{"compound": "WCrCl₂F₄", "space_group": "C2/m, monoclinic", "method": "HSE06", "remark": "doubtful: it includes the strain energy of another functional's geometry", "energy of mixing from CrWF6 and CrWCl6 in the R-3 structure [meV/atom]": -13.03}
{"compound": "CrWCl5F", "space_group": "P1", "method": "HSE06", "remark": "not the ground state; doubtful: it includes the strain energy of another functional's geometry", "energy of mixing from CrWF6 and CrWCl6 in the R-3 structure [meV/atom]": 45.61}